Simulation summary

When PtPdSi2 (Pmc2_1, orthorhombic) is calculated with PBE, the density of states within about 0.4 eV of the Fermi level is 0.260 states/eV per atom and the energy relative to the P21/m order is 12.52 meV/atom.
We ran LAK on TaZr2TiSi8 (Amm2, orthorhombic) and found that its density of states within about 0.4 eV of the Fermi level is 0.341 states/eV per atom.
We ran PBE on Nb2MoN3 (P-6m2, hexagonal) (+3% uniaxial strain along [1-100]) and found that its density of states within about 0.4 eV of the Fermi level is 0.387 states/eV per atom.
When RhCu5Al6 (Pmmm, orthorhombic) is calculated with PBE (remark: doubtful), the density of states within about 0.4 eV of the Fermi level is 0.232 states/eV per atom.
When pyrite-type PdSe2 (+1.5% biaxial strain in the (110) plane) is calculated with optB86b-vdW, the density of states within about 0.4 eV of the Fermi level is 0.583 states/eV per atom.
We ran r2SCAN on RuRhAl2 (P2/m, monoclinic) (P2/m order) and found that its density of states within about 0.4 eV of the Fermi level is 0.324 states/eV per atom and its energy relative to the Pm order is 3.666 meV/atom.
When CuIn5O8 (F-43m, cubic) (+1.5% uniaxial strain along [001]) is calculated with PBEsol+U, the density of states within about 0.4 eV of the Fermi level is 0.138 states/eV per atom.
When Ge2SbInTe5 (P3m1, trigonal) (P3m1 order with 40% unlike pairs) is calculated with r2SCAN+rVV10, the density of states within about 0.4 eV of the Fermi level is 0.228 states/eV per atom and the energy relative to the P3m1 order with 20% unlike pairs is 2.500 meV/atom.
We ran rVV10 on ReTe2 (Pa-3, cubic) and found that its density of states within about 0.4 eV of the Fermi level is 0.936 states/eV per atom, its spin polarisation near the Fermi level is -37.42 %, its largest spin moment on one atom is 0.560 μB and its energy relative to the trigonal prismatic (2H) structure is 47.41 meV/atom.
When CeYCo6B4 (P6/mmm, hexagonal) (-3% biaxial strain in the (0001) plane) is calculated with PBEsol, the density of states within about 0.4 eV of the Fermi level is 0.560 states/eV per atom and the mean in-plane stress, positive in tension is -11.71 GPa.
We ran PBEsol on HfZr2N3 (C2/m, monoclinic) (C2/m order) and found that its density of states within about 0.4 eV of the Fermi level is 0.312 states/eV per atom and its energy relative to the Immm order is -1.614 meV/atom.
We ran r2SCAN on TiTa5Ru6 (P2/m) (at 6 GPa) and found that its density of states within about 0.4 eV of the Fermi level is 0.551 states/eV per atom.
When Si7C6Ge (R3m, rhombohedral) (at 2 GPa) is calculated with GFN1-xTB (tight binding), the density of states within about 0.4 eV of the Fermi level is 0.203 states/eV per atom.
We ran PBEsol on Hf3Al3C5 (P6_3/mmc, hexagonal) (at 6 GPa) and found that its density of states within about 0.4 eV of the Fermi level is 0.082 states/eV per atom.
When Be12Ta (I4/mmm, tetragonal) is calculated with PBEsol, the density of states within about 0.4 eV of the Fermi level is 0.184 states/eV per atom.
We ran optB88-vdW on VWMo2S8 (P-6m2) (on the lattice of TaWMo2S8) and found that its density of states within about 0.4 eV of the Fermi level is 0.155 states/eV per atom, its spin polarisation near the Fermi level is -22.43 % and its largest spin moment on one atom is 0.774 μB.